Compound, Space group, Functional, Result, lab value
Ca3IrO5, C2/c, r²SCAN, volume 13.5 Å³/atom, -
tetragonal LaMn3AlN4, P-4, r²SCAN, volume 12.1 Å³/atom, -
W4MnSi3, I4/mcm, r²SCAN, volume 13.8 Å³/atom, -
monoclinic Sc3O5, Pc, r²SCAN, magnetic moment 0.00 μB/atom, -
orthorhombic Zr2Mn3Fe, Ama2, r²SCAN, shear modulus 67 GPa; Young's modulus 159 GPa, -
rhombohedral AlMo3O6, R-3, r²SCAN, calculated least direct gap 0.31 eV, -
Ga2O3, I212121, r²SCAN+U, calculated band gap 2.50 eV, Ga2O3 (C2/m): band gap 4.9 eV (bulk)
monoclinic Sn2VO3(BO3), P21, r²SCAN+rVV10, largest atomic moment 1.47 μB; magnetisation 0.00 T; lead of parallel spins over the best other order -1 meV per magnetic atom, -